Calculated properties

Fr2PdBr6(1 1 1) surface [No. 225] (6.2 Å thick film) was studied in BEEF-vdW, where its E_vac − E_CBM equals 5.1 eV.
The (010) surface of Sr2Ag2ZrS5 [C2/m] (7.7 Å film) was studied in optB88-vdW, where its E_vac − E_CBM equals 3.9 eV.
CsAgSe4(0 1 0) surface [No. 19] (8.9 Å thick film) was studied in HSE06 (remark: doubtful: the cell's symmetry or starting geometry may have kept it from a lower structure), where its E_vac − E_CBM equals 3.7 eV.
MnSe2O5(0 0 1) surface [No. 15] (5.1 Å thick film) was studied in HSE06, where its E_vac − E_CBM equals 2.2 eV.
KBr2(0 1 0) surface [No. 12] (9.8 Å thick film) was studied in HSEsol, where its E_vac − E_CBM equals 3.7 eV.
Within PBEsol, Li2TiN2(11-20) surface [No. 164] (4.6 Å thick film) is found to have an E_vac − E_CBM of 2.9 eV.
Within PBEsol, BaInAlTe4(1 0 1) surface [No. 125] (8.1 Å thick film) is found to have an E_vac − E_CBM of 4.0 eV.
Within r2SCAN+rVV10, the (010) surface of PbCdOCl2 [P21/c] (18.1 Å film) is found to have an E_vac − E_CBM of 3.4 eV.
Sc2InN3(0 1 0) surface [No. 15] (14.4 Å thick film) was studied in HISS, where its E_vac − E_CBM equals 3.1 eV.
Within PBEsol, Pb3Se2Te(11-20) surface [No. 164] (8.8 Å thick film) is found to have an E_vac − E_CBM of 3.8 eV.
KLi2SbSe4(1 0 0) surface [No. 121] (10.5 Å thick film) was studied in LDA, where its E_vac − E_CBM equals 4.3 eV.
ScAgTe2O8(0 1 0) surface [No. 65] (7.1 Å thick film) was studied in HSEsol, where its E_vac − E_CBM equals 5.7 eV.
The (100) surface of In5P4Sb [Imm2] (8.5 Å film) was studied in LDA, where its E_vac − E_CBM equals 4.1 eV.
strontium dioxide(1 0 0) surface [No. 71] (14.7 Å thick film) was studied in HLE17, where its E_vac − E_CBM equals 1.9 eV.
Within HSEsol, a (001)-oriented slab of sodium metathioantimonite (roughly 11 Å in thickness, outermost Na sites occupied by Ag) is found to have an E_vac − E_CBM of 4.7 eV.
Within r2SCAN+rVV10, a neutral vacant Te site (Va_Te) (6-fold site) in a sheet of Bi2Sb2S3Te3 (20-atom host supercell) is found to have an E_vac − E_CBM of 4.7 eV.